First-principles data

Formula; Symmetry; Case; Theory; Remark; Result
HfZrO4; Pc; Sc on Hf's site next to Ta on Hf's site, polar orthorhombic phase, Hf and Zr in alternate (001) planes, charge -1, spin 1/2, about C1 symmetry, nucleus: Sc with 7 O at 2.07 to 2.39 Å, part of the defect, 3.52 Å from the atom with the most spin; DD-PBE0 on HSE06 geometries; -; Voronoi spin population of the atom 0.001 electrons
4H-CSi; -; Tc incorporated on the Si sublattice (Tc_Si), 4H polytype, charge +1, spin 1, on the quasi-cubic site of Si, about C3v symmetry, nucleus: Si with 4 C at 1.87 to 1.91 Å, 3.09 Å from the atom with the most spin, mean of 3 alike; PBEsol on HSE06 geometries; -; Voronoi spin population of the atom 0.022 electrons
orthorhombic HfO2; Pca2_1, orthorhombic; N–N complex (N_O–N_O), charge +1, spin 1/2, on the O site with 3 Hf at a mean 2.10 Å and the O site with 3 Hf at a mean 2.10 Å, about C1 symmetry, nucleus: Hf with 6 O at 2.10 to 2.31 Å and 1 N at 2.17 Å, 3.04 Å from the atom with the most spin; r2SCAN on HSE06 geometries; the electron may be partly the host's own; Voronoi spin population of the atom 0.034 electrons
c-Si; -; S–N complex (S_Si–N_i), charge 0, spin 1/2, about Cs symmetry, nucleus: Si with 4 Si at 2.36 to 2.37 Å, 5.91 Å from the atom with the most spin, mean of 2 alike; DD-PBE0 on HSE06 geometries; the cell is far too small for this state; Voronoi spin population of the atom 0.010 electrons
α-Al2O3; -; Cl–Si complex (Cl_O–Si_Al), charge +1, spin 1/2, about C1 symmetry, nucleus: Cl with 3 Al at 2.12 to 2.23 Å and 1 Si at 2.38 Å, part of the defect, 2.38 Å from the atom with the most spin; DD-PBE0 on HSE06 geometries; this charge is never the stable one; Voronoi spin population of the atom 0.105 electrons
monoclinic O2Zr; -; Cr incorporated on the Zr sublattice (Cr_Zr), charge -2, spin 2, about C1 symmetry, nucleus: Cr with 4 O at 1.98 to 2.12 Å, part of the defect and with the most spin; r2SCAN on HSE06 geometries; -; Voronoi spin population of the atom 3.661 electrons
zinc-blende AsGa; F-43m, cubic; As–Te complex (As_Ga–Te_As), charge 0, spin 1/2, about C3v symmetry, nucleus: Ga with 4 As at 2.45 to 2.46 Å, 3.18 Å from the atom with the most spin, mean of 3 alike; HSE06 hybrid DFT; -; "Voronoi spin population of the atom 0.010 electrons; integrated s spin density inside the atomic PAW sphere -0.001 electrons; atomic p spin population ρ_p (PAW sphere) -0.004 electrons; d-orbital spin population in the atom's PAW sphere 0.007 electrons"
wurtzite GaN; -; Li–S complex (Li_Ga–S_N), charge +1, spin 1, about Cs symmetry, nucleus: Ga with 4 N at 1.94 to 1.95 Å, 3.53 Å from the atom with the most spin, mean of 2 alike; DD-PBE0 on HSE06 geometries; -; Voronoi spin population of the atom -0.002 electrons
zinc-blende GaP; F-43m; Mg on Ga's site next to Mg on Ga's site, charge -1, spin 1/2, about C2v symmetry, nucleus: Ga with 4 P at 2.31 to 2.37 Å, 2.31 Å from the atom with the most spin, mean of 2 alike; DD-PBE0 on HSE06 geometries; probably depends on the cell's size; Voronoi spin population of the atom 0.001 electrons
cubic C; Fd-3m, cubic; substitutional Mo impurity (Mo_C), charge +1, spin 1/2, about C2v symmetry, nucleus: Mo with 12 C at 1.85 to 2.57 Å, part of the defect and with the most spin; r2SCAN on HSE06 geometries; -; Voronoi spin population of the atom 0.745 electrons
rutile O2Ti; P4_2/mnm, tetragonal; Pd incorporated on the Ti sublattice (Pd_Ti), charge -2, spin 1, about D2h symmetry, nucleus: Ti with 6 O at 1.86 to 2.03 Å, 3.53 Å from the atom with the most spin, mean of 4 alike; DD-PBE0 on HSE06 geometries; -; Voronoi spin population of the atom 0.027 electrons